Simulation summary

Compound; Symmetry; Case; Theory; Remark; Lowest zone-center optical phonon frequency (negative if imaginary) [cm^-1]
Hf2ZrSnSe8; P3m1, No. 156; +3.6% shear, axes [11-20] and [0001]; rVV10; -; 12.32
LaMn2SbAs; Cmcm, No. 63; -; r2SCAN; doubtful; 63.26
Ru2W3C2N3; P-6m2; -; MACE-MPA-0 (machine-learned potential); -; -76.56
nitrogen monosulfide (NS); P21/c, No. 14; pressurized to 1.5 GPa; HSE06+D3; doubtful: a label or description may not fit the structure that was computed; 84.95
B20 PtAl; P213; +1.2% uniaxial strain along [111]; r2SCAN; -; 96.64
ZnGa2SnAs4; I-42m; -; PET-OMat-S (machine-learned potential); -; 59.00
platinum (Pt); R-3m, No. 166; -; PET-OMat-S (machine-learned potential); -; 37.31
Zr4GaSi; I422, No. 97; -; PBEsol; -; 115.6